First-principles data

Formula	Space group	Method	Result
ScV2Ga4	I4/mmm	r²SCAN	total magnetic moment per atom 0.00 μ_B/atom
Ge2As2Te5(0001) [P-3m1] with a zirconium germanate (001) [I4_1/a] overlayer	-	r2SCAN+rVV10 with HSE06 band edges	valence band step from Ge2As2Te5 to ZrGeO4 -3.95 eV; conduction band step from Ge2As2Te5 to ZrGeO4 1.42 eV